Calculated properties

Sr2Pd6GaSn [No. 12] by r²SCAN => average volume per atom 22 Å³/atom
CaTiF5 [No. 15] by r2SCAN+U => effective density of states at the valence band edge at 300 K 1.6e+21 per cm³, spacing between the uppermost valence band and the next one of like spin 0.00 eV
HfNiZn11 [C2/m] by r²SCAN => modulus of the nickel nuclear quadrupole coupling e²Qq/h 5.19 MHz, highest-frequency Ni NQR line 2.64 MHz
Ti4Al2ON [P-3m1] by r²SCAN => NN Ti–N separation 2.07 Å, NN Ti–O separation 2.14 Å, NN Ti–Al separation 2.77 Å